Formula  Space group  System  measured  Method  Remark  Result
ordered Zn0.25Cd0.75Te  I-42m  -  -  HISS+SOC  -  computed smallest direct gap 1.657 eV
YPtSb  F-43m  -  -  r2SCAN  -  isotropic shear modulus μ (Hill approximation) 52.77 GPa; Hill-averaged Young's modulus 136.1 GPa; C11 177.6 GPa; C12 72.86 GPa; C44 53.05 GPa; highest Γ-point phonon frequency of the simulation cell 204.7 cm^-1
TaNb2V3Mn6  Cmmm  -  -  HSE06  -  cell volume per atom 12.8 Å³/atom
Y2Mn4Sn3Si  Amm2  -  -  PBEsol  not the ground state  E_f -0.27 eV/atom
CdHg2S3  P1  -  -  r²SCAN+D3(BJ)  doubtful  HgS–CdS mixing energy (P3221 endmembers as reference) 21.23 meV/atom
alpha-Mg2C3  -  (001) biaxial strain, ε = -1.2%  -  HSE06  -  cell volume per atom 12.3 Å³/atom
Heusler MnCo2Si  Fm-3m  (110) biaxial strain, ε∥ = +4.5%, ε⊥ = 0  unstrained MnCo2Si (L21, Fm-3m): ordered moment = 3.6 μB (for Mn)  PBEsol  -  DOS within ~0.2 eV of EF 0.336 states/eV per atom; mean magnitude of the group velocity on the Fermi surface 4.752 10⁵ m/s; spin polarisation near the Fermi level 98.19 %; largest local spin magnetic moment μ_spin 3.025 Bohr magnetons; E_strained − E_unstrained 68.22 meV/atom; average in-plane stress (tensile positive) 20.03 GPa
CsRbLi2I4  Imm2  -  -  DD-RSH-CAM  -  computed band-gap energy 6.23 eV
VMoSi  Ima2  -  -  HSE06  -  computed band-gap energy 0.00 eV
V5Mo3  Cmmm  -  -  PBEsol  -  lowest zone-centre optic mode frequency (negative when imaginary) 152.9 cm^-1; electron-phonon interaction constant lambda 0.549; electron mean free path at 300 K 5.053 nm
rhombohedral Se  R-3  -  -  vdW-DF3-opt2  -  lowest zone-centre optic mode frequency (negative when imaginary) 86.20 cm^-1
BaCuSn2  R-3m  -  -  PBEsol  -  lowest zone-centre optic mode frequency (negative when imaginary) 75.57 cm^-1; ab-plane electron-phonon resistivity at 300 K 19.74 μΩ-cm; phonon-limited resistivity along the c axis at 300 K 33.13 μΩ-cm; electron-phonon interaction constant lambda 0.312; electron mean free path at 300 K 10.68 nm